Simulation summary

formula, space group, system, functional, result, observed
(10-10) w-BN surface, -, 8.8 Å film, RPBE, conduction band minimum below the vacuum level 2.46 eV, "BN (cubic, F-43m): electron affinity = -0.3 eV"
CsRbSnCl6 (cesium rubidium tin chloride), No. 216, -, PBE, heat of formation -1.51 eV atom⁻¹, -